Computed values

DFT (r2SCAN) run on InGaZnO4 quenched into the amorphous state at 270 K ps⁻¹, Ga atom (bonded to 4 O at 1.80 to 1.89 Å) (the higher in coupling of 2 such), defect-free, quenched sample 5 (remark: such values missed their lab check; a learned potential made the glass; the sign means little, as η is near 1) finished: quadrupole coupling C_Q of ⁷¹Ga = 17.0 MHz, field-gradient asymmetry η = 0.93